First-principles data

formula & symmetry & system & method & result \\
\hline
V$_3$InAg$_2$Ca$_2$O$_{12}$ & Cc & - & HSE06 & computed least direct gap 3.76 eV \\
TaLaC$_2$ & R$\bar{3}$m & (02$\bar{2}$1)-oriented surface & r2SCAN+rVV10 & surface energy 1.41 J/m2 \\